Computed values

stannite-type CuZn2GaS4 was studied in PET-OMAD-S (machine-learned potential), where its average lattice thermal conductivity at 300 K equals 17.91 W m⁻¹ K⁻¹, its phonon thermal conductivity κph in the plane normal to c at 300 K equals 17.77 W m⁻¹ K⁻¹, its c-axis lattice thermal conductivity at 300 K equals 18.18 W m⁻¹ K⁻¹ and its average lattice thermal conductivity of the isotopically pure crystal at 300 K equals 18.36 W m⁻¹ K⁻¹.